Calculated properties

Calculations on an O vacancy with added H near the interface of amorphous HfO2 on amorphous SiO2 (model 2) (1.0 Å into the amorphous HfO2 from interface 1) with HSE06 (remark: one site in one model; a lower structure may be missing; the passivant doesn't stay bonded at the defect; a nearby site is lower; a lower state of another sort isn't counted; its depth differs with its charge; not checked against measurements) yield a binding energy (positive if bound) relative to interstitial H 5.0 Å into the amorphous HfO2 (Fermi level at the VBM of amorphous HfO2) of -0.02 eV and a binding energy (positive if bound) relative to interstitial H 5.0 Å into the amorphous HfO2 (Fermi level at mid-gap of amorphous HfO2) of -0.02 eV.